Calculated properties

formula; symmetry; functional; mean atomic volume [A^3/atom]
vacancy-ordered double perovskite Cs2ZrBr6; -; HSE; 38.4
Tl2PdCl3Br; Amm2, no. 38; MACE-MPA-0 (machine-learned potential); 34.9